Relaxed structures from a DFT study of a Si vacancy near the interface of HfO2/SiO2 on Si0.5Ge0.5(001) strained to Si

They can include metastable forms and reference structures, such as a clean host or a free molecule. Learned potentials proposed many of the starting structures, and made any amorphous part.

A periodic cell (Ge40H4Hf33O130Si81, charge -1, net moment 1 μB), relaxed in HSE06:
288
Lattice="10.8885 0 0 0 10.8885 0 1.0953 -0.3708 38.3968" pbc="T T T"
O 2.84 2.743 -0.002
O 8.304 8.125 0.047
Si 4.025 3.852 0.183
Si 9.457 9.263 0.161
Si 1.6 1.73 0.287
Si 1.965 7.055 0.267
Si 4.029 9.435 0.256
Si 7.211 6.97 0.367
Si 7.474 1.8 0.454
Si 9.104 3.605 0.458
Si 2.831 0.096 1.519
Si 0.191 8.102 1.459
Si 8.472 0.036 1.587
Si 5.633 2.736 1.559
Si 3.013 5.48 1.595
Ge 5.597 8.222 1.555
Ge 0.065 2.785 1.686
Si 8.316 5.411 1.692
Si 4.245 1.384 2.942
Ge 1.522 9.524 2.89
Ge 1.534 4.183 3
Ge 4.31 6.832 3.047
Si 9.76 6.786 2.967
Ge 7.016 9.604 2.967
Ge 9.746 1.311 3.129
Ge 6.935 4.075 3.062
Si 2.905 2.749 4.341
Si 2.9 8.236 4.349
Si 8.374 8.164 4.321
Si 5.576 0.024 4.366
Si 8.356 2.732 4.441
Si 0.168 5.486 4.442
Ge 5.645 5.461 4.493
Ge 0.251 10.837 4.48
Ge 1.606 1.4 5.847
Ge 6.968 1.365 5.788
Ge 4.152 4.146 5.823
Si 9.701 4.103 5.826
Ge 1.614 6.823 5.773
Ge 7.009 6.902 5.841
Si 4.28 9.521 5.771
Ge 9.672 9.498 5.82
Si 2.973 -0.021 7.205
Si 8.301 -0.019 7.201
Ge 5.584 2.773 7.192
Si 11.09 2.783 7.219
Si 8.343 5.476 7.212
Si 5.34 7.961 7.219
Ge 0.212 8.139 7.22
Si 3.184 5.792 7.264
Si 9.685 1.364 8.543
Ge 1.688 4.251 8.492
Ge 6.888 9.418 8.51
Ge 4.265 1.382 8.642
Ge 6.801 4.294 8.629
Ge 1.744 9.37 8.629
Ge 9.693 6.805 8.656
Si 11.055 -0.08 9.933
Ge 5.672 -0.017 10.013
Si 8.27 2.757 9.952
Si 2.945 2.855 9.967
Ge 11.126 5.439 10.029
Si 5.251 5.769 10.014
Si 3.286 7.811 9.97
Si 8.31 8.198 10.005
Ge 1.549 1.375 11.181
Ge 9.627 4.079 11.361
Ge 1.637 6.843 11.422
Ge 6.917 6.815 11.374
Ge 4.307 9.457 11.394
Si 9.674 9.535 11.405
Ge 7.02 1.383 11.47
Si 4.272 4.161 11.452
Si 2.905 0.064 12.594
Ge 11.036 2.628 12.667
Si 5.608 2.753 12.836
Si 8.282 5.459 12.772
Si 11.055 8.188 12.759
Si 8.342 -0.047 12.894
Si 2.942 5.486 12.87
Ge 5.702 8.203 12.947
Ge 1.511 4.049 14.03
Ge 1.603 9.605 14.014
Si 4.223 1.307 14.098
Si 9.672 6.823 14.114
Ge 9.746 1.293 14.239
Ge 6.953 4.119 14.274
Ge 4.212 6.884 14.374
Ge 7.049 9.552 14.499
Si 10.85 5.22 15.321
Si 2.625 2.485 15.354
Si 0.541 0.184 15.502
Si 8.679 2.983 15.468
Si 3.27 8.801 15.505
Si 5.046 10.463 15.488
Si 5.858 5.777 15.636
Si 8.266 7.834 15.751
O 1.575 1.371 15.933
O 9.764 4.126 15.948
O 7.07 6.776 16.075
H 0.7 5.881 16.42
O 3.107 3.266 16.706
O 8.143 2.224 16.816
H 5.242 0.08 16.879
O 11.202 10.266 16.919
O 2.511 8.704 16.993
O 5.172 5.389 17.063
O 8.968 8.044 17.24
Si 1.304 9.373 17.856
Si 2.622 3.359 18.241
Si 7.888 2.712 18.327
O 6.499 3.536 18.308
O 10.075 5.901 18.348
O 1.103 3.968 18.365
Si 5.335 4.639 18.463
Si 9.832 7.492 18.499
O 11.265 8.236 18.54
O 9.264 3.454 18.804
O 2.692 1.891 18.891
O 3.841 4.194 18.941
Si 10.543 4.47 18.954
O 1.975 10.252 19.043
O 7.523 1.474 19.276
O 5.937 5.579 19.642
Si 2.086 0.76 19.847
O 9.056 7.754 19.939
O 0.588 1.279 20.227
O 6.699 10.071 20.306
O 10.763 4.682 20.534
Si 7.567 0.542 20.575
O 9.156 0.247 20.799
Si 6.405 5.184 21.14
O 2.954 0.601 21.197
Si 10.419 1.031 21.392
O 7.85 4.536 21.415
Si 9.233 7.984 21.534
Hf 6.031 8.791 21.621
O 5.308 4.156 21.783
O 6.401 6.655 21.845
O 10.39 8.94 21.946
O 7.094 1.214 21.958
O 3.283 5.767 22.006
Hf 9.749 4.464 22.139
O 10.059 2.41 22.241
O 4.185 8.236 22.218
O 9.35 6.57 22.383
O 7.886 8.55 22.358
O 2.874 3.16 22.514
Si 3.915 4.376 22.534
O 1.591 7.708 22.486
O 11.078 0.28 22.67
Si 3.05 7.196 22.706
O 5.456 10.254 22.905
Hf 3.159 1.044 23.105
O 11.305 4.809 23.478
Hf 0.73 9.24 23.459
Hf 7.613 6.635 23.649
O 2.627 9.965 23.613
Hf 6.608 0.854 23.847
O 4.918 1.939 23.9
O 1.612 1.826 24.057
O 3.87 4.608 24.187
O 6.501 5.014 24.159
Hf 10.465 1.549 24.284
O 8.434 1.986 24.335
O 8.885 4.872 24.276
O 3.383 7.218 24.378
O 5.915 7.613 24.378
Hf 1.871 3.836 24.508
Hf 4.479 9.198 24.453
O 11.493 7.834 24.992
Hf 10.455 6.038 25.058
O 8.76 7.445 25.109
O 10.669 10.615 25.066
O 6.25 10.163 25.223
Hf 7.53 3.613 25.345
Hf 5.075 5.925 25.322
O 3.742 0.338 25.399
O 11.033 3.072 25.591
O 1.407 5.491 25.785
O 6.602 1.685 25.854
Hf 4.567 2.193 26.034
O 2.744 3.011 26.223
O 5.616 4.014 26.264
Hf 2.189 7.322 26.341
O 3.74 8.781 26.355
O 6.73 6.276 26.66
O 3.786 6.033 26.838
O 9.82 6.005 26.934
O 8.639 9.773 26.85
Hf 6.856 -0.236 27.083
Hf 8.335 7.585 27.11
Hf 10.56 10.431 27.121
O 1.489 0.776 27.185
O 8.019 3.76 27.239
O 1.315 9.126 27.203
Hf 3.052 10.475 27.241
O 9.962 1.459 27.373
Hf 0.971 2.714 27.494
O 4.726 0.903 27.675
O 6.534 8.832 27.89
Hf 6.545 4.923 28.228
O 10.008 7.942 28.348
O 1.978 6.909 28.397
O 7.293 1.148 28.509
O 10.42 3.92 28.528
O 2.275 3.793 28.648
Hf 8.907 2.504 28.711
O 4.943 3.689 28.8
Hf 3.413 5.474 28.825
O 8.059 6.181 28.873
Hf 9.991 5.863 29.078
O 5.253 6.404 29.174
O 2.805 9.726 29.206
O 10.656 10.333 29.199
Hf 0.865 8.515 29.31
Hf 5.63 1.89 29.536
O 0.957 1.874 29.682
O 7.334 3.473 29.738
Hf 5.801 8.341 29.721
O 5.443 10.497 29.98
O 3.764 1.517 30.221
O 11.101 6.939 30.436
Hf 2.39 2.978 30.533
O 9.306 1.878 30.593
O 2.931 5.11 30.704
O 7.411 8.217 30.701
Hf 10.928 0.49 30.913
Hf 3.647 10.377 30.855
O 9.579 4.656 31.077
O 4.448 8.491 31.22
O 0.93 9.361 31.215
O 5.884 2.509 31.572
Hf 7.964 3.249 31.733
O 1.98 0.851 31.924
O 1.097 3.691 31.987
Si 10.617 4.498 32.295
Si 7.75 8.407 32.268
O 3.541 3.391 32.39
O 7.11 4.929 32.417
O 9.209 7.844 32.516
Hf 11.198 7.87 32.485
O 9.912 0.103 32.601
O 2.435 7.218 32.587
O 7.506 9.952 32.643
Si 4.862 2.604 32.846
Hf 2.552 5.192 32.795
O 7.843 1.703 32.944
O 11.278 5.814 32.94
O 3.246 9.844 33.019
O 6.545 7.593 33.084
O 4.285 1.118 33.189
Si 8.444 0.25 33.254
Si 2.776 0.478 33.317
O 4.77 5.959 33.272
Hf 4.093 7.957 33.296
O 9.806 3.583 33.394
Si 6.417 5.944 33.43
O 5.457 3.312 34.183
O 11.206 8.72 34.268
O 1.95 0.781 34.627
O 2.484 5.22 34.746
O 7.221 5.849 34.84
O 8.29 0.07 34.871
Si 10.018 3.429 35.063
O 3.455 7.626 35.141
O 11.542 2.874 35.397
O 3.513 2.526 35.644
O 8.818 2.501 35.568
O 9.667 4.909 35.583
O 9.293 7.457 35.574
Si 5.137 2.79 35.719
Si 10.783 8.14 35.71
O 6.226 1.565 35.827
Si 1.986 1.941 35.775
Si 8.522 6.054 35.81
Si 2.482 6.465 35.777
Si 7.836 1.241 35.89
O 11.86 6.985 36.036
O 5.465 3.78 36.965
O 10.844 9.206 36.955
O 1.903 1.232 37.219
O 2.895 5.903 37.236
O 7.914 5.961 37.303
O 8.165 0.788 37.385
H 5.714 9.612 37.401
H 10.658 3.62 37.505
O 4 7.95 38.232

A periodic cell (Ge40H4Hf33O130Si81, charge -2), relaxed in HSE06:
288
Lattice="10.8885 0 0 0 10.8885 0 1.0953 -0.3708 38.3968" pbc="T T T"
O 8.284 8.133 0.037
Si 4.012 3.85 0.197
Si 9.437 9.271 0.175
Si 1.585 1.736 0.3
Si 1.942 7.063 0.279
Si 3.99 9.446 0.268
Si 7.187 6.985 0.374
Si 7.455 1.811 0.482
Si 9.076 3.617 0.482
Si 2.789 0.089 1.545
Si 0.17 8.108 1.475
Si 8.453 0.042 1.606
Si 5.614 2.75 1.588
Si 2.998 5.485 1.596
Ge 5.569 8.236 1.556
Ge 0.053 2.803 1.69
Si 8.276 5.426 1.71
Si 4.219 1.378 2.948
Ge 1.476 9.524 2.94
Ge 1.521 4.204 3.006
Si 9.73 6.795 2.977
Ge 6.984 9.605 2.978
Ge 9.738 1.326 3.139
Ge 6.898 4.108 3.104
Ge 4.286 6.841 3.054
Si 2.877 2.744 4.331
Si 8.354 8.177 4.337
Si 5.556 0.03 4.382
Si 8.344 2.75 4.44
Si 0.14 5.495 4.445
Si 2.878 8.221 4.374
Ge 5.603 5.505 4.549
Ge 0.198 10.842 4.539
Ge 6.959 1.387 5.779
Ge 4.141 4.097 5.82
Si 9.7 4.108 5.834
Ge 1.528 6.859 5.799
Si 4.221 9.545 5.784
Ge 1.6 1.416 5.862
Ge 7.042 6.902 5.886
Ge 9.576 9.518 5.885
Si 2.999 0.055 7.24
Ge 5.567 2.737 7.204
Si 11.018 2.722 7.237
Si 2.867 5.502 7.227
Si 8.371 5.461 7.249
Si 5.559 8.23 7.232
Si 8.194 0.018 7.291
Ge 11.048 8.201 7.26
Si 9.627 1.359 8.608
Ge 1.581 4.065 8.606
Ge 6.988 4.084 8.63
Si 4.244 6.814 8.597
Ge 1.592 9.582 8.62
Ge 4.584 1.137 8.711
Ge 9.637 6.875 8.689
Ge 6.606 9.766 8.785
Si 10.998 -0.004 9.962
Si 8.221 2.595 10.045
Si 3.091 2.703 9.967
Si 5.6 5.465 9.993
Ge 11.071 5.441 10.095
Ge 3.079 8.299 10.084
Si 8.226 8.336 10.068
Ge 4.836 9.843 11.139
Ge 1.62 1.343 11.21
Ge 6.745 1.144 11.366
Ge 9.59 4.012 11.373
Ge 6.968 6.827 11.412
Ge 1.607 6.887 11.42
Si 4.337 4.101 11.451
Si 9.667 9.588 11.462
Si 3.123 0.067 12.51
Ge 11.095 2.633 12.669
Si 2.998 5.522 12.794
Si 8.343 5.474 12.797
Si 11.072 8.223 12.795
Si 8.3 0.027 12.878
Si 5.7 2.737 12.853
Ge 5.667 8.259 12.886
Ge 1.74 9.645 13.933
Ge 1.58 4.084 13.987
Si 4.284 1.337 14.12
Ge 9.778 1.289 14.222
Si 9.715 6.843 14.151
Ge 7.009 4.138 14.292
Ge 4.257 6.889 14.343
Ge 7.09 9.537 14.459
Si 2.67 2.512 15.336
Si 10.927 5.237 15.316
Si 0.622 0.207 15.434
Si 8.758 3.005 15.46
Si 3.325 8.795 15.48
Si 5.099 10.453 15.473
Si 5.903 5.795 15.628
Si 8.28 7.859 15.756
O 1.594 1.427 15.929
O 9.859 4.131 15.964
O 7.085 6.809 16.124
H 0.786 5.881 16.422
O 3.128 3.306 16.701
O 8.202 2.26 16.821
O 11.277 10.257 16.846
H 5.296 0.028 16.883
O 2.563 8.686 16.981
O 5.195 5.404 17.058
O 8.985 8.082 17.257
Si 1.353 9.378 17.808
Si 2.65 3.386 18.229
Si 7.925 2.741 18.32
O 6.529 3.553 18.332
O 1.133 3.994 18.387
Si 5.359 4.657 18.45
O 10.109 5.934 18.354
Si 9.866 7.528 18.488
O 11.298 8.273 18.535
O 9.287 3.49 18.832
O 2.716 1.919 18.89
O 3.87 4.21 18.948
Si 10.572 4.502 18.947
O 2.009 10.27 19.008
O 7.572 1.496 19.278
O 5.954 5.598 19.643
Si 2.104 0.772 19.812
O 9.099 7.777 19.949
O 0.603 1.28 20.21
O 6.721 10.095 20.308
O 10.785 4.718 20.538
Si 7.59 0.566 20.57
O 9.171 0.255 20.831
Si 6.411 5.198 21.134
O 2.961 0.615 21.18
Si 10.448 1.044 21.384
O 7.858 4.56 21.437
Si 9.25 7.998 21.54
Hf 6.046 8.801 21.601
O 5.316 4.17 21.787
O 6.399 6.665 21.853
O 7.102 1.24 21.953
O 3.292 5.787 22.01
O 10.385 8.965 21.989
Hf 9.766 4.482 22.125
O 10.084 2.424 22.238
O 4.202 8.255 22.238
O 9.369 6.586 22.398
O 7.89 8.552 22.353
O 2.876 3.181 22.508
Si 3.922 4.392 22.529
O 1.604 7.733 22.491
O 11.126 0.306 22.665
Si 3.062 7.214 22.712
O 5.488 10.256 22.9
Hf 3.156 1.064 23.077
O 11.313 4.824 23.484
Hf 0.748 9.264 23.469
Hf 7.619 6.639 23.642
O 2.651 9.988 23.616
Hf 6.617 0.87 23.834
O 4.917 1.939 23.89
O 1.629 1.848 24.067
O 3.879 4.618 24.187
O 6.508 5.021 24.168
Hf 10.48 1.571 24.273
O 8.447 2 24.335
O 8.892 4.886 24.287
O 3.39 7.229 24.384
O 5.925 7.617 24.393
Hf 4.498 9.21 24.449
Hf 1.881 3.855 24.511
O 11.503 7.855 24.999
Hf 10.461 6.058 25.054
O 8.761 7.458 25.11
O 10.679 10.639 25.065
O 6.261 10.179 25.222
Hf 7.541 3.626 25.348
Hf 5.083 5.936 25.328
O 3.753 0.349 25.419
O 11.041 3.083 25.595
O 6.607 1.7 25.846
O 1.41 5.508 25.789
Hf 4.57 2.202 26.027
O 2.752 3.03 26.23
O 5.624 4.025 26.275
Hf 2.197 7.338 26.345
O 3.748 8.794 26.356
O 6.734 6.292 26.671
O 3.791 6.044 26.844
O 9.824 6.022 26.935
O 8.65 9.788 26.851
Hf 6.868 -0.217 27.078
Hf 8.341 7.598 27.108
Hf 10.57 10.449 27.121
O 1.499 0.792 27.192
O 8.024 3.775 27.245
O 1.323 9.143 27.209
Hf 3.064 10.489 27.246
O 9.969 1.475 27.382
Hf 0.977 2.729 27.494
O 4.734 0.928 27.683
O 6.537 8.858 27.894
Hf 6.549 4.938 28.232
O 1.986 6.926 28.401
O 10.013 7.956 28.351
O 7.299 1.166 28.51
O 10.425 3.936 28.53
Hf 8.913 2.52 28.717
O 2.277 3.809 28.652
O 4.945 3.714 28.815
Hf 3.42 5.489 28.831
O 8.065 6.195 28.878
Hf 9.996 5.879 29.08
O 5.256 6.426 29.179
O 2.813 9.741 29.216
O 10.661 10.349 29.2
Hf 0.869 8.53 29.315
Hf 5.632 1.906 29.538
O 0.956 1.89 29.688
O 7.336 3.485 29.744
Hf 5.801 8.364 29.723
O 5.447 10.521 29.991
O 3.763 1.535 30.222
O 11.105 6.952 30.438
Hf 2.389 2.995 30.537
O 9.307 1.89 30.599
O 2.929 5.127 30.708
O 7.411 8.238 30.704
Hf 10.928 0.504 30.918
Hf 3.652 10.398 30.864
O 9.578 4.669 31.08
O 4.452 8.512 31.227
O 0.923 9.374 31.22
O 5.882 2.524 31.577
Hf 7.963 3.261 31.74
O 1.978 0.863 31.926
O 1.095 3.704 31.992
Si 10.614 4.511 32.301
Si 7.749 8.42 32.272
O 3.539 3.405 32.392
O 7.104 4.942 32.417
O 9.206 7.851 32.513
Hf 11.195 7.885 32.494
O 9.911 0.118 32.607
O 2.432 7.233 32.59
O 7.508 9.963 32.655
Hf 2.549 5.206 32.8
O 7.841 1.713 32.944
Si 4.859 2.619 32.851
O 11.276 5.828 32.942
O 3.24 9.858 33.026
O 6.542 7.605 33.083
O 4.28 1.13 33.185
Si 8.444 0.263 33.265
Si 2.77 0.492 33.322
O 4.765 5.973 33.271
Hf 4.088 7.971 33.305
O 9.801 3.597 33.397
Si 6.413 5.956 33.432
O 5.45 3.325 34.189
O 11.192 8.739 34.271
O 1.939 0.797 34.628
O 2.481 5.232 34.748
O 7.213 5.86 34.84
O 8.29 0.088 34.881
Si 10.009 3.443 35.072
O 3.448 7.635 35.143
O 11.533 2.887 35.401
O 3.502 2.537 35.639
O 8.804 2.519 35.565
O 9.659 4.927 35.58
O 9.28 7.472 35.569
Si 5.127 2.799 35.728
Si 10.769 8.156 35.717
O 6.215 1.573 35.82
Si 1.977 1.952 35.784
Si 8.512 6.069 35.816
Si 2.471 6.476 35.785
Si 7.827 1.258 35.902
O 11.848 6.996 36.02
O 5.456 3.785 36.973
O 10.833 9.214 36.963
O 1.893 1.239 37.221
O 2.87 5.91 37.242
O 7.899 5.972 37.303
O 8.148 0.815 37.398
H 5.67 9.638 37.414
H 10.601 3.632 37.517
O 3.971 7.956 38.223
O 3.935 2.359 38.384

A periodic cell (Ge40H4Hf33O130Si81, charge +2), relaxed in HSE06:
288
Lattice="10.8885 0 0 0 10.8885 0 1.0953 -0.3708 38.3968" pbc="T T T"
O 2.82 2.727 0.102
O 8.279 8.118 0.146
Si 4.008 3.836 0.188
Si 1.947 7.047 0.249
Si 9.436 9.253 0.162
Si 1.566 1.717 0.297
Si 4 9.439 0.299
Si 7.185 6.95 0.371
Si 7.453 1.794 0.454
Si 9.077 3.606 0.49
Si 0.171 8.084 1.46
Si 8.448 0.026 1.592
Si 2.78 0.086 1.563
Si 5.612 2.729 1.582
Si 2.997 5.475 1.59
Ge 5.571 8.195 1.575
Ge 10.923 2.771 1.711
Si 8.262 5.396 1.734
Ge 1.469 9.499 2.931
Si 4.218 1.369 2.952
Ge 1.521 4.19 2.988
Si 9.732 6.78 2.963
Ge 6.986 9.59 2.968
Ge 9.705 1.302 3.145
Ge 6.88 4.069 3.112
Ge 4.279 6.806 3.066
Si 2.87 2.739 4.33
Si 8.354 8.155 4.324
Si 5.551 0.009 4.372
Si 0.13 5.468 4.425
Si 2.889 8.217 4.368
Si 8.315 2.716 4.46
Ge 0.175 10.813 4.521
Ge 5.579 5.449 4.564
Ge 6.936 1.328 5.806
Ge 1.561 1.409 5.819
Si 9.686 4.084 5.811
Ge 1.55 6.831 5.756
Ge 7.04 6.861 5.848
Si 4.233 9.54 5.789
Ge 4.149 4.03 5.875
Ge 9.565 9.5 5.89
Si 2.944 0.045 7.192
Si 10.996 2.709 7.211
Si 8.359 5.427 7.219
Si 2.834 5.482 7.22
Ge 11.035 8.117 7.213
Si 5.589 8.203 7.201
Si 8.205 0.002 7.321
Ge 5.581 2.656 7.277
Si 4.321 6.763 8.549
Si 9.634 1.357 8.607
Ge 1.495 4.097 8.583
Ge 6.978 4.077 8.625
Ge 1.498 9.646 8.56
Ge 9.655 6.808 8.656
Ge 4.228 1.293 8.765
Ge 6.791 9.537 8.793
Ge 2.79 8.059 9.811
Si 10.966 0.011 9.995
Si 8.253 2.632 10.018
Si 2.918 2.838 10.004
Si 5.595 5.423 10.01
Ge 11.016 5.416 10.072
Si 8.347 8.223 10.053
Ge 5.227 10.685 10.525
Ge 1.575 1.366 11.23
Ge 6.997 6.796 11.348
Ge 9.579 4.026 11.429
Ge 6.924 1.301 11.546
Si 4.3 4.11 11.464
Ge 1.56 6.822 11.484
Si 9.689 9.545 11.463
Si 3.207 0.074 12.406
Ge 11.088 2.642 12.748
Si 3.015 5.522 12.83
Si 11.095 8.234 12.821
Si 8.351 -0.044 12.918
Si 5.645 2.778 12.909
Si 8.314 5.503 12.9
Ge 5.776 8.204 12.884
Ge 1.833 9.646 13.862
Ge 1.586 4.104 14.025
Si 4.278 1.307 14.117
Ge 9.778 1.274 14.244
Si 9.761 6.849 14.19
Ge 7.006 4.113 14.349
Ge 4.274 6.938 14.312
Ge 7.088 9.527 14.482
Si 0.651 0.179 15.396
Si 2.661 2.516 15.36
Si 10.939 5.23 15.381
Si 8.751 2.954 15.535
Si 3.349 8.819 15.504
Si 5.124 10.477 15.502
Si 5.906 5.796 15.666
Si 8.332 7.83 15.804
O 1.575 1.42 15.875
O 9.852 4.106 15.917
O 7.148 6.757 16.069
H 0.808 5.873 16.468
O 3.123 3.29 16.697
O 11.31 10.165 16.726
H 5.377 0.078 16.884
O 8.218 2.188 16.853
O 2.578 8.67 16.949
O 5.129 5.499 17.045
O 8.997 8.1 17.261
Si 1.363 9.367 17.812
O 6.532 3.628 18.112
Si 7.888 2.766 18.346
Si 2.632 3.39 18.256
O 1.116 4.007 18.342
O 10.108 5.934 18.297
Si 5.356 4.691 18.44
Si 9.869 7.517 18.53
O 11.307 8.258 18.492
O 9.271 3.513 18.772
O 2.703 1.919 18.873
O 3.87 4.227 18.904
O 2.008 10.311 18.934
Si 10.56 4.513 18.971
O 7.43 1.595 19.323
O 5.987 5.587 19.613
Si 2.1 0.78 19.839
O 9.087 7.778 19.933
O 0.596 1.273 20.195
O 6.684 10.121 20.29
O 10.775 4.742 20.53
Si 7.549 0.588 20.584
O 9.151 0.312 20.71
Si 6.427 5.219 21.14
O 2.967 0.595 21.171
Si 10.412 1.058 21.368
O 7.868 4.556 21.379
Si 9.242 8.02 21.545
Hf 6.027 8.843 21.638
O 5.316 4.197 21.757
O 6.426 6.696 21.818
O 10.413 8.973 21.904
O 7.117 1.228 21.985
O 3.283 5.788 21.99
O 10.063 2.446 22.198
Hf 9.752 4.493 22.159
O 4.186 8.253 22.163
O 7.899 8.601 22.346
O 9.349 6.603 22.374
O 2.903 3.17 22.484
Si 3.925 4.401 22.522
O 1.595 7.735 22.47
O 11.046 0.302 22.65
Si 3.057 7.222 22.688
O 5.433 10.299 22.913
Hf 3.183 1.065 23.1
O 11.316 4.831 23.468
Hf 0.736 9.262 23.45
O 2.628 9.991 23.598
Hf 7.615 6.676 23.655
Hf 6.616 0.875 23.877
O 4.928 1.967 23.911
O 1.62 1.845 24.026
O 6.51 5.05 24.147
O 3.874 4.635 24.172
Hf 10.471 1.57 24.274
O 8.443 2.018 24.331
O 8.893 4.895 24.253
O 3.392 7.252 24.359
O 5.916 7.649 24.357
Hf 1.881 3.855 24.503
Hf 4.471 9.232 24.471
O 11.499 7.854 24.979
Hf 10.461 6.058 25.059
O 8.768 7.468 25.108
O 10.681 10.643 25.059
O 6.253 10.181 25.231
Hf 7.533 3.64 25.344
Hf 5.076 5.952 25.314
O 3.745 0.353 25.394
O 11.042 3.089 25.58
O 1.412 5.509 25.777
O 6.612 1.707 25.863
Hf 4.572 2.217 26.045
O 2.746 3.031 26.214
O 5.617 4.038 26.249
Hf 2.188 7.341 26.34
O 3.741 8.799 26.36
O 6.732 6.295 26.652
O 3.787 6.054 26.833
O 8.647 9.79 26.849
O 9.821 6.017 26.932
Hf 6.864 -0.228 27.096
Hf 8.336 7.604 27.113
Hf 10.564 10.457 27.116
O 1.493 0.8 27.191
O 8.016 3.776 27.241
O 1.312 9.143 27.202
Hf 3.051 10.494 27.247
O 9.965 1.484 27.375
Hf 0.966 2.735 27.486
O 4.723 0.92 27.68
O 6.551 8.838 27.899
Hf 6.54 4.941 28.222
O 1.965 6.916 28.394
O 10.006 7.947 28.355
O 7.292 1.159 28.518
O 10.417 3.935 28.536
O 2.275 3.798 28.65
Hf 8.903 2.519 28.713
O 4.941 3.693 28.786
Hf 3.405 5.487 28.818
O 8.056 6.192 28.873
Hf 9.988 5.879 29.076
O 5.246 6.413 29.174
O 2.799 9.732 29.206
O 10.654 10.346 29.197
Hf 0.86 8.53 29.307
Hf 5.625 1.903 29.531
O 0.948 1.886 29.698
O 7.323 3.482 29.744
Hf 5.805 8.347 29.725
O 5.432 10.492 29.974
O 3.764 1.524 30.24
Hf 2.386 2.985 30.533
O 11.091 6.956 30.452
O 9.289 1.882 30.604
O 2.925 5.125 30.706
O 7.409 8.223 30.722
Hf 10.918 0.5 30.912
Hf 3.641 10.38 30.851
O 9.568 4.653 31.105
O 4.449 8.496 31.237
O 0.93 9.374 31.218
O 5.886 2.504 31.588
Hf 7.955 3.249 31.729
O 1.975 0.862 31.941
O 1.1 3.705 32
Si 10.617 4.504 32.31
Si 7.744 8.422 32.285
O 3.543 3.407 32.397
O 7.109 4.926 32.447
Hf 11.187 7.876 32.468
O 9.912 0.107 32.615
O 2.43 7.231 32.601
O 9.201 7.863 32.553
O 7.494 9.967 32.666
Hf 2.548 5.205 32.781
Si 4.857 2.614 32.85
O 7.852 1.726 32.988
O 11.272 5.825 32.954
O 3.25 9.856 33.037
O 6.542 7.601 33.107
O 4.274 1.144 33.242
Si 8.445 0.261 33.261
Si 2.771 0.486 33.325
O 4.764 5.967 33.289
Hf 4.093 7.97 33.287
O 9.829 3.587 33.431
Si 6.41 5.953 33.437
O 5.44 3.322 34.205
O 11.215 8.704 34.288
O 1.946 0.785 34.649
O 2.465 5.217 34.755
O 8.301 0.074 34.891
O 7.211 5.853 34.864
Si 10.02 3.431 35.078
O 3.458 7.633 35.164
O 11.535 2.877 35.47
O 8.83 2.507 35.63
O 9.664 4.903 35.634
O 9.292 7.452 35.634
O 3.508 2.519 35.721
Si 5.129 2.783 35.717
Si 10.788 8.126 35.713
Si 1.977 1.938 35.786
Si 8.515 6.046 35.811
Si 2.483 6.469 35.763
Si 7.836 1.247 35.886
O 6.225 1.571 35.858
O 11.873 6.997 36.109
O 5.449 3.758 37.001
O 10.817 9.197 36.983
O 1.887 1.222 37.25
O 2.909 5.893 37.24
O 7.902 5.95 37.325
O 8.135 0.789 37.408
H 5.716 9.644 37.478
H 10.659 3.679 37.57
O 3.967 7.967 38.286
